Computed values

electron-impact fragmentation of AsO2Cl gas into the cation AsO2⁺ and the atomic anion Cl⁻ by r2SCAN-D4//ωB97X-D3(BJ) (remark: not checked against measurements) => thermodynamic threshold energy at 0 K 9.86 eV
gaseous SnH2(iPr), name: dihydrido(isopropyl)tin by binary-encounter-Bethe (BEB) theory on Hartree-Fock orbitals with an ωB97M-V threshold (remark: not checked against measurements) => peak electron-impact total ionization cross section (TICS) 13.2 Å², peak position of the electron-impact ionization cross section 65 eV
amorphous InGaZnO4 with a low mass density of 5.53 g cm⁻³, Ga atom (bonded to 4 O; 3.53 Å from the defect) at an O vacancy holding one H (charge -1; as H on metal; the missing O was bonded to 1 In and 2 Ga; nearest metals Ga at 1.6 Å, In at 2.3 Å, Ga at 2.6 Å, Zn at 3.5 Å and Ga at 3.5 Å) by r2SCAN (remark: such values missed their lab check; a learned potential made the glass; metals trap two of the electrons, and in HSE06 such forms are almost never as stable as charge +1; includes a lasting rearrangement of the glass) => ⁷¹Ga quadrupole coupling constant (C_Q) 11.9 MHz, quadrupolar asymmetry parameter η_Q 0.69
Ne + Lu system (two neutral atoms in free space), lowest electronic state found, positive if the Lu end is positive by scalar-relativistic r2SCAN => μ(R = 0.6 Å) 1.22 D, μ(R = 0.7 Å) -4.44 D, μ(R = 0.8 Å) -2.98 D, μ(R = 0.9 Å) -2.77 D, μ(R = 1 Å) -2.51 D, μ(R = 1.1 Å) -2.00 D
an In vacancy with added H near the interface of amorphous HfO2 on amorphous In2O3, 3.0 Å into the amorphous In2O3 from interface 1 by HISS (remark: one site in one model; includes a wider rearrangement of the stack; the same calculation in HSE06 missed its lab check) => (+4/-1) charge transition level above the VBM of amorphous In2O3 1.51 eV, (-1/-2) charge transition level above the VBM of amorphous In2O3 1.62 eV
amorphous Si3N4 film surface with NH2 and NH site densities of 4.3 and 4.3 nm⁻², respectively, reaction N-H* + Ru(EtCp)2 → N-Ru(EtCp)* + EtCpH (Ru(EtCp)2 = bis(ethylcyclopentadienyl)ruthenium) at a full inhibitor layer of HCOOH (bound by HCOOH + NH2* → CHO2* + NH3; 4.3 per nm²), less one molecule per cell,, 1.16 nm² cell by optB88-vdW//r2SCAN+rVV10 (remark: not checked against measurements; its edge-sharing tetrahedra may be unusually reactive; one patch of a glass that a learned potential made; the separated products may be too high; the slab has a lower form) => energy of the separated products relative to the separated reactants 2.03 eV
Cl atom transfer from adsorbed SiBrCl3 to the Si-terminated NbSi2(10-12) surface, leaving SiBrCl2* by harmonic transition-state theory on RPBE//rev-vdW-DF2 => log10 of the reverse rate constant in s⁻¹ at 300 °C, per site at unit coverages -0.2, log10 of the reactive uptake coefficient per gas-surface collision at T = 300 °C -12.9
gas-phase dissociative ionization e⁻ + Ti(OtBu)3 → Ti(OtBu)2 + OtBu⁺ (rearranged) + 2 e⁻ by PBE0-D3(BJ)//ωB97X-D3(BJ) (remark: not checked against measurements) => thermodynamic threshold energy at 0 K 10.52 eV
monoclinic HfO2 (space group P21/c), Si on Hf's site next to interstitial H, charge +1, C1 symmetry, local vibrational mode: the highest of 6, mainly a stretch of O-H by PBEsol at r2SCAN's lattice (remark: rough, as the stretch pulls hard on its neighbours) => harmonic wavenumber ν̃ 3039 cm-1
amorphous In-Ga-Zn-O (In:Ga:Zn = 1:4:1), O atom (bonded to 4 Ga; 3.23 Å from the defect) at an O vacancy (charge 0; the missing O was bonded to 3 Ga; nearest metals Ga at 1.5 Å, Ga at 1.7 Å, Ga at 2.3 Å, Ga at 3.1 Å and Zn at 3.1 Å) by LAK on r2SCAN geometries (remark: such values missed their lab check; a learned potential made the glass) => NQCC C_Q for ¹⁷O -3.04 MHz
porous OSG (SiCOH) network of composition Si27C18O45H54 with three Si atoms for every two methyl groups, one HCl molecule, at one cell's lowest site, centred 3.08 Å from the nearest atom of the undisturbed glass, closest contact H to O 1.89 Å, at rest by r2SCAN+rVV10 (remark: the glass is a bond-switching model) => overall charge on the molecule by Bader partitioning -0.02 e, molecular bond distance d_mol 1.301 Å, maximum displacement magnitude among the glass matrix atoms 0.23 Å, glass strain energy 0.04 eV
CF2Br⁻ formation by electron attachment to gas-phase CF2ClBr with loss of a neutral chlorine atom by ωB97M-V//ωB97X-D3(BJ) (remark: not checked against measurements) => thermodynamic threshold energy at 0 K 1.15 eV
zinc blende GaN with Be on 12.5% of the cation sites and compensating vacancies on 4.17% of the N sites, stress-free, one quasi-random Ga42Be6N46 cell by r2SCAN+rVV10 => V per cation 22.02 Å^3
gaseous Sb(NMe2), name: (dimethylamido)antimony by B2GP-PLYP-D3(BJ)//ωB97X-D3(BJ) (remark: the singlet is spin-contaminated, so the true gap may differ much; a ground state's spin is unsure) => electronic energy of the singlet state with respect to the triplet state 0.13 eV
4H-SiC(0001) with 1 ML of H atop the surface Si atoms, band of the Hf-Cl stretch of Cl bonded to Hf (mixed with the motion of the slab's own bonds; 2 modes per cell) at the reacting site after the step Si-H* + HfCl4 → Si-HfCl3* + HCl, 1.0 nm² cell by PBEsol (remark: not checked against measurements; the product may have lower forms; less sure, as it couples to atoms that were held) => infrared band strength per cell for out-of-plane polarisation 17 km/mol
single Ga atom on suspended h-BN monolayer with a tetravacancy centred on one N whose 6 edge atoms are substituted by O, at the transition state for passing through by r2SCAN+rVV10 => absolute out-of-plane displacement from the sheet mid-plane 0.00 Å, Bader charge on the Ga atom 0.09 e, Hirshfeld spin population of Ga, N↑ − N↓ 0.73 μB, net spin magnetization 1 μB, minimum Ga–O separation 2.58 Å, minimum Ga–B separation 2.96 Å
hydroxylated α-Al2O3(0001) termination with 15.3 μ-OH/nm², N atom (in C9H24HfN3; bonded to 2 C and Hf; one of 3 alike) of the adsorbed product of the step O-H* + Hf(NEtMe)4 → O-Hf(NEtMe)3* + HNEtMe, coverage 0.73 per nm² by HSE06 ΔSCF on r2SCAN+rVV10 geometries (remark: not checked against measurements; the product may have lower forms) => N 1s binding energy shift vs. N bound to 2 C and Hf in gaseous TEMAH -1.59 eV
B4 ZnO, Ir substituting for Zn by HSE06 => ZPL position for hole capture by a center of charge +1 1.53 eV, reorganization energy for hole capture by the q = +1 defect 0.98 eV, mean phonon energy E_ph for capture of a hole by the +1 charge state 62 meV, lower-bound Huang-Rhys factor for capture of a hole by the defect with charge +1 15.8, ΔE_b (classical, nonradiative hole capture, q = +1) 0.08 eV
single Ni atom on freestanding 1T-ZrS2 monolayer with two S vacancies at nearest sites on opposite faces by RPBE on r2SCAN+rVV10 geometries (remark: not checked against measurements; the empty opening is metastable) => through-plane migration barrier across the sheet from the landing site 1.45 eV
the reaction WO2(CH3)Cl* → WO2Cl* + CH3* on W(110) by RPBE//rev-vdW-DF2 (remark: an earlier saddle may be higher; the saddle is mainly another motion than the bond's breaking) => E_a from the adsorbed reactant 0.67 eV
gas-phase dissociative ionization e⁻ + SiHMe(OEt)2 → SiH(OEt)2⁺ + CH3 + 2 e⁻ by CCSD(T)//ωB97X-D3(BJ) (remark: not checked against measurements) => thermodynamic threshold energy at 0 K 10.20 eV
gas-phase reaction Pt(CH3)2(cod) → Pt(cyclo[CH2CH2CHCHCH2CHCHCH])(CH3) + CH4, cod: 1,5-cyclooctadiene by optB88-vdW//PBE0-D3(BJ) (remark: the same calculation in ωB97M-V missed its lab check on main-group barriers; a bond opens before this saddle, over an unknown barrier) => activation enthalpy at 298 K (one step) 217.5 kJ mol⁻¹
Si–N bond cleavage by HF together with H3O⁺ in the silicon nitride cluster model Si(NH2)2(OH)-NHSiH3 in aqueous solution, 3 further explicit waters, etchant at 1 mol/L, its parts already together, a second alternative to the lowest path found, associative path by r2SCAN-D4/SMD//B3LYP-D4 (remark: this method missed its lab check; ωB97M-V's Si-N barriers are far below those from measured etch rates) => free energy of activation ΔG_act (25 °C, max. rise from reactants or any prior minimum) 38.7 kJ mol⁻¹
scission of surface-bound CH2C into surface-bound CH2 and a carbon adatom on Mo(110) by rev-vdW-DF2 (remark: this method missed its lab check) => E_a from the adsorbed reactant 1.18 eV